formula  system  method  remark  potential step at an applied field of 2 V/nm [mV]
α-In2Se3-type monolayer of Al2Se3 in its polar form  the polar form is taken with its fourfold metal below and sixfold above, in an applied vertical field D/ε0, positive upward, atoms held fixed, steps are vacuum above minus below, without the applied field's own drop  PBEsol  not checked against measurements  -186.5